r2SCAN gives Ag2MnSnS4 (Pmn21) a ρ of 4.55 g/cc, an E$_{compound}$ − E$_{competing}$ phases of 5 meV per atom and a cohesive energy per atom of 3.53 eV per atom. In the lab, Ag2MnSnS4 (Pmn21) shows a density of 4.574 g/cm³ (agmantinite, orthorhombic, calculated from X-ray cell). r2SCAN predicts that Sm$_{2}$Pd$_{3}$Si$_{5}$ (Ibam) has a ρ of 7.33 g/cc, an E$_{compound}$ − E$_{competing}$ phases of -2 meV per atom and a DOS at the Fermi level of 0.23 per eV per atom. r2SCAN gives Sc2Zn3Ga3 (Pmmm) a ρ of 6.25 g/cc, an E$_{compound}$ − E$_{competing}$ phases of 32 meV per atom, a cohesive energy per atom of 3.08 eV per atom and a DOS at the Fermi level of 0.38 per eV per atom. r2SCAN gives Sr2PdIn3 (Cm) a ρ of 6.25 g/cc, an E$_{compound}$ − E$_{competing}$ phases of 23 meV per atom and a DOS at the Fermi level of 0.32 per eV per atom. rev-vdW-DF2 gives CdI2-type palladium ditelluride a ρ of 8.10 g/cc, an E$_{compound}$ − E$_{competing}$ phases of -48 meV per atom and a DOS at the Fermi level of 0.50 per eV per atom. In the lab, it shows a density of 8.3 g/cm³ (Cd(OH)2 (C6) type, single crystal, X-ray density). r2SCAN predicts that SrPd$_{2}$As$_{2}$ (I4/mmm) has a ρ of 7.52 g/cc, an E$_{compound}$ − E$_{competing}$ phases of 1 meV per atom, a cohesive energy per atom of 3.99 eV per atom and a DOS at the Fermi level of 0.37 per eV per atom. r2SCAN gives Nb$_{9}$O$_{21}$(AsO$_{4}$) (I$\bar{4}$) a ρ of 4.59 g/cc, an E$_{compound}$ − E$_{competing}$ phases of -12 meV per atom and a cohesive energy per atom of 6.51 eV per atom. r2SCAN predicts that L21 Ir$_{2}$MnGa has a ρ of 15.25 g/cc, an E$_{compound}$ − E$_{competing}$ phases of -20 meV per atom, a cohesive energy per atom of 5.56 eV per atom and a DOS at the Fermi level of 0.28 per eV per atom. r2SCAN predicts that Li2HfN2 (P-3m1) has a ρ of 7.41 g/cc, an E$_{compound}$ − E$_{competing}$ phases of -111 meV per atom and a cohesive energy per atom of 5.18 eV per atom. r2SCAN predicts that Ba$_{5}$O$_{4}$ (I4/m) has a ρ of 5.69 g/cc, an E$_{compound}$ − E$_{competing}$ phases of 73 meV per atom, a cohesive energy per atom of 4.78 eV per atom and a DOS at the Fermi level of 0.32 per eV per atom. r2SCAN+U predicts that Ba2MnV2O8(OH) (P21/m) has a ρ of 4.66 g/cc and an E$_{compound}$ − E$_{competing}$ phases of -21 meV per atom. r2SCAN gives UGeTe$_{4}$ (Cmc2$_{1}$) a ρ of 6.67 g/cc, an E$_{compound}$ − E$_{competing}$ phases of 15 meV per atom and a cohesive energy per atom of 3.64 eV per atom.